First-principles data

Q: What does PBEsol give for arsenic at the oxygen position (As_O) (site 3 of 4) in Bi₂GeO₅ [Cm, #8] (1 in 20)?
A: The net spin moment of the cell is 1 μB and the largest spin moment on one atom is 0.353 μB.

Q: What does LDA give for a Zn atom occupying a B lattice site in Li<sub>3</sub>ScB<sub>2</sub>O<sub>6</sub> [P2<sub>1</sub>/c] (substitution level 1/8)?
A: The net spin moment of the cell is 1 μB and the largest spin moment on one atom is 0.343 μB.

Q: What does HSE06 give for the neutral arsenic vacancy (V_As) (site 6 of 7) in Ga₃Al₄As₇ [Cm, #8] (28-atom cell) (remark: doubtful)?
A: The net spin moment of the cell is 0.000 μB and the largest spin moment on one atom is 0.000 μB.

Task: estimate the optB88-vdW result for bismuth at the selenium position (Bi_Se) (site 3 of 6) in In₅Ga₃Te₂Se₆ [P1, #1] (1 in 12) (remark: doubtful).
Answer: net spin moment of the cell 0.334 μB and largest spin moment on one atom 0.116 μB

Q: What does r²SCAN give for phosphorus at the oxygen position (P_O) in antifluorite Li₂O (1 in 16)?
A: The net spin moment of the cell is 1 μB and the largest spin moment on one atom is 0.400 μB.

Task: estimate the PBEsol result for a substitutional sodium impurity (Na_Si) in lonsdaleite Si (1 in 36) (remark: doubtful: the moment doesn't fit the electron count, so bands are partly filled on this k-mesh).
Answer: net spin moment of the cell 0.777 μB and largest spin moment on one atom 0.040 μB

Q: What does TM give for Re substituting for Ga in delafossite CuGaO2 [R-3m] (25% Re) (remark: doubtful: the moment doesn't fit the electron count, so bands are partly filled on this k-mesh)?
A: The net spin moment of the cell is 2.139 μB and the largest spin moment on one atom is 1.818 μB.

Q: What does PBEsol give for iron at the cadmium position (Fe_Cd) in chalcopyrite CdSnAs₂ (1 in 8) (remark: doubtful: the moment doesn't fit the electron count, so bands are partly filled on this k-mesh)?
A: The net spin moment of the cell is 3.583 μB and the largest spin moment on one atom is 2.744 μB.